We ran PBEsol on Si2N2O (Cmc21) (-2.4% biaxial strain in the (001) plane, other dimensions held) and found that its CBM effective mass is 0.46 m₀. We ran PBEsol on orthorhombic yttrium scandium indium nitride (YScInN3) (Imm2, orthorhombic) and found that its CBM effective mass is 0.38 m₀.